* Gd2RhPd3Sn2 in R3m: GGA-PBE ΔHf -0.79 eV per atom
* K3FeTe2O9 in P63/mmc: HSE ΔHf -1.38 eV per atom
* AgPb4O4Cl in P4/n: GGA-PBE ΔHf -0.99 eV per atom
* β-Rh2As: GGA-PBE ΔHf -0.37 eV per atom
* Mg2(OH)4·7H2O in P2: r2SCAN+rVV10 ΔHf -1.31 eV per atom
* ZnSn3S4 in R3m: r2SCAN+rVV10 ΔHf -0.48 eV per atom
* LiBC2N4 in Pc: r²SCAN ΔHf -0.18 eV per atom
* Co3CrO5(OH)3 in Pm: r²SCAN ΔHf -1.40 eV per atom